Computed values

* Ba<sub>4</sub>MnCrO<sub>4</sub>(CO<sub>3</sub>)<sub>2</sub> in C2: r2SCAN+U+rVV10 (remark: the magnetic order is undecided) highest magnetic moment on any atom 4.16 μB, volume magnetization μ<sub>0M</sub> 0.04 T, magnetic energy difference ΔE = E<sub>other</sub> − E<sub>FM</sub> (lowest-energy other order) -6 meV per magnetic atom
* MoOsIr in Ama2: r²SCAN mean atomic volume 14.5 Å3/atom